Simulation summary

| Crystal | Symmetry | System | Method | E_vac − E_F [eV] |
|---|---|---|---|---|
| ordered IrGe₀.₅Si₀.₅ (100) surface | P2₁, No. 4 | film thickness 9.7 Å | DFT (PBE) | 4.6 |